Simulation summary

| formula | symmetry | method | remark | ΔH_mix relative to YAlO3 (R-3c) and ScAlO3 (R-3c) [meV atom⁻¹] |
|---|---|---|---|---|
| YScAl2O6 | R32, no. 155 | r2SCAN meta-GGA | doubtful: it includes the strain energy of another functional's geometry | 14.65 |